* FeGe2 (space group I4/mcm, No. 140), platinum-on-iron substitution, 1/8 substitution: r2SCAN density of states N(E) averaged over approximately E_F ± 0.4 eV 0.430 states/eV per atom, spin polarisation of the electronic states near the Fermi level -16.40 %, M_tot per cell 10.72 μB, largest on-site spin moment 2.235 μB
* Ru3Ba2O10 (space group P-1, No. 2), neutral interstitial hydrogen, 30-atom supercell: r2SCAN largest host-atom relaxation distance 0.227 Å
* MgHfZrZn (space group P4mm), (110) surface, 4.4 Å film: HISS+SOC work function 3.63 eV
* CdZn7S6Te2 (space group P3m1), I substituting for Te (site 1 of 2), 25% I: OFR2 (remark: doubtful: the moment doesn't fit the electron count, so bands are partly filled on this k-mesh) M_tot per cell 0.778 μB, largest on-site spin moment 0.198 μB
* BiSb3Te3 (space group C2/m, No. 12), sulfur-on-tellurium substitution (next to 3 Sb), 1/18 substitution: PET-MAD-S 1.6+D3(BJ) (machine-learned potential) substitution energy E_sub -0.06 eV
* HfPdNiAl (space group P-6m2): v2-sregTM density of states N(E) averaged over approximately E_F ± 0.2 eV 0.593 states/eV per atom
* Al2Pd5 (space group C2/c, No. 15), platinum-on-palladium substitution (12-fold site), 1/20 substitution: LDA (remark: doubtful: it includes the strain energy of another functional's geometry) substitution energy E_sub -0.09 eV
* CoTa (space group P63/mmc, No. 194), neutral antisite tantalum on the cobalt sublattice, Co-rich environment, 36 atoms per supercell: r2SCAN+rVV10 (remark: doubtful: it includes the strain energy of another functional's geometry) formation energy E_f 0.91 eV
* GeO2 (space group Pnma), (100) surface, 4.8 Å film: LDA (remark: doubtful: it includes the strain energy of another functional's geometry) γ_surf 0.95 J m-2
* W5Ag2 (space group C2/m), (100) surface, 9.2 Å film: EAM (force field) γ_surf 0.93 J m-2
* WNbTa2C3 (space group R3m, No. 160): HISS calculated band-gap energy 0.00 eV
* AgCaGe2, (010)-oriented slab, approximately 8 Å thick, indexed in the ordered unit cell, with Cd on the outermost Ag sites: HSE06 (remark: doubtful: the k-mesh, or the interpolation on it, may be too coarse) work function 3.95 eV
* ordered Zr0.25Ti0.75PtSi (space group Pm, No. 6), neutral platinum vacancy defect (site 3 of 4), 24-site supercell, all Δμ = 0 relative to the elemental phases: rVV10 (remark: doubtful: it includes the strain energy of another functional's geometry) formation energy E_f 2.48 eV
* TaWSe3Te (space group P3m1), Bi substituting for Ta (next to 3 Se and 3 Te), 1 in 8: r2SCAN+rVV10 a-axis lattice constant 3.447 Å, length of lattice vector c 26.71 Å, average bond length at the dopant site (6 nearest neighbors) 2.897 Å, atomic volume change ΔΩ/Ω_0 1.382 %
* tetragonal IrV, aluminum-on-iridium substitution, 1/16 substitution: HSE06 (remark: doubtful: the cells may differ in a second way, such as a distortion that only some of them made, so their differences needn't come from the stated change) substitution energy E_sub -0.69 eV
* VZnO3 (space group Cmcm, No. 63), (010)-oriented surface, 10.2 Å thick film: r2SCAN ionization energy 5.74 eV
* ordered W0.75Mo0.25Se0.75Te1.25 (space group P3m1, No. 156), bismuth-on-tungsten substitution (next to 6 Se), 1/9 substitution: rVV10 substitution energy E_sub 2.29 eV
* Cd3HgZnS5 (space group R3m), (11-20) surface, 6.1 Å film: r2SCAN ionization energy 6.05 eV
* Au6ZrMg (space group C2/m, No. 12): TM density of states N(E) averaged over approximately E_F ± 0.4 eV 0.365 states/eV per atom
* FeNi3 (space group P63/mmc, No. 194): r2SCAN calculated band-gap energy 0.00 eV
* Cu2Ag2Co3 (space group I4mm, No. 107), (100)-oriented surface, 6.6 Å thick film: HSE06 work function 4.13 eV
* Cu3Pd2 (space group C2/m, No. 12), gold-on-palladium substitution, 1/12 substitution: MACE-MPA-0 (machine-learned potential) substitution energy E_sub 0.09 eV
* Au4Sn2Bi3 (space group C2/m): r2SCAN+D3(BJ) density of states N(E) averaged over approximately E_F ± 0.2 eV 0.463 states/eV per atom
* ordered Ga0.75Al0.25Se (space group P63mc, No. 186), neutral selenium vacancy defect (site 2 of 4), 48-site supercell, all Δμ = 0 relative to the elemental phases: PET-OMAD-S+D3(BJ) (machine-learned potential) formation energy E_f 3.27 eV
* Lu5Si3O (space group Fmmm): PBEsol density of states N(E) averaged over approximately E_F ± 0.4 eV 0.615 states/eV per atom
* NiMgP (space group P4/nmm, No. 129), aluminum-on-magnesium substitution, 1/16 substitution: r2SCAN density of states N(E) averaged over approximately E_F ± 0.4 eV 0.506 states/eV per atom
* Al2Au4Mn (space group I4/mmm, No. 139), neutral native manganese interstitial, 28-site supercell, all Δμ = 0 relative to the elemental phases: PBEsol formation energy E_f 0.08 eV
* Al2In3N3P2 (space group Cm, No. 8), lead-on-indium substitution (site 2 of 3), 1/9 substitution: HSE06 calculated widest DOS gap near the Fermi level E_F 0.381 eV, calculated electronic gap between occupied and empty levels 0.000 eV
* ScBaSi (space group P4/nmm, No. 129), lead-on-silicon substitution, 1/8 substitution: PET-OMat-S (machine-learned potential) substitution energy E_sub 0.27 eV
* CdZnBaCs2S4 (space group Cm, No. 8): PBEsol formation enthalpy -1.22 eV/atom
* V2CS (space group R-3m), P substituting for S, 1 in 7: r2SCAN substitution energy E_sub 0.80 eV
* ZnPt6Sb (space group P4/mmm, No. 123), silver-on-platinum substitution (next to 8 Pt, 2 Sb and 2 Zn), 1/24 substitution: PBEsol density of states N(E) averaged over approximately E_F ± 0.4 eV 0.456 states/eV per atom